Calculated properties

Formula & Case & Theory & Remark & Result \\
\hline
the reaction CH3CO* → CH3* + CO* on Mo(111) & - & harmonic transition-state theory on r2SCAN+rVV10//rev-vdW-DF2 & the same calculation in rev-vdW-DF2 missed its lab check on barriers & log10 of the forward rate coefficient in s⁻¹ at 200 °C 6.6; log10 of the forward rate coefficient in s⁻¹ at 300 °C 7.8; log10 of the forward rate coefficient in s⁻¹ at 400 °C 8.7; log10 of the reverse reaction rate per site in s⁻¹ at unit coverages and 300 °C 2.5 \\
surface reaction CF$_3$C(O)O_ads → CF$_3$CO_ads + O_ads on single-crystal Ir(111) & - & harmonic transition-state theory on r2SCAN+rVV10//rev-vdW-DF2 & the same calculation in rev-vdW-DF2 missed its lab check on barriers & log10 of the forward rate coefficient in s⁻¹ at 200 °C -0.5; log10 of the forward rate coefficient in s⁻¹ at 300 °C 1.8; log10 of the forward rate coefficient in s⁻¹ at 400 °C 3.5; log10 of the reverse reaction rate per site in s⁻¹ at unit coverages and 300 °C 4.2 \\
reaction Ru(dmbd)(CO)3* → Ru(dmbd)(CO)2* + CO* on Ru(0001) & dmbd: 2,3-dimethylbutadiene & harmonic transition-state theory on r2SCAN+rVV10//rev-vdW-DF2 & the same calculation in rev-vdW-DF2 missed its lab check on barriers; a ligand is bound by another atom than usual & log10 of the forward rate coefficient in s⁻¹ at 200 °C 10.5; log10 of the forward rate coefficient in s⁻¹ at 300 °C 10.9; log10 of the forward rate coefficient in s⁻¹ at 400 °C 11.2 \\
decomposition of an adsorbed C6 chain to adsorbed CCCCC and a carbon adatom on the (111) surface of rhodium & chain-C6: a chain of bare carbon atoms & harmonic transition-state theory on optB88-vdW//rev-vdW-DF2 & the same calculation in rev-vdW-DF2 missed its lab check on barriers & log10 of the forward rate coefficient in s⁻¹ at 200 °C -1.5; log10 of the forward rate coefficient in s⁻¹ at 300 °C 0.9; log10 of the forward rate coefficient in s⁻¹ at 400 °C 2.5; log10 of the reverse reaction rate per site in s⁻¹ at unit coverages and 300 °C 0.5 \\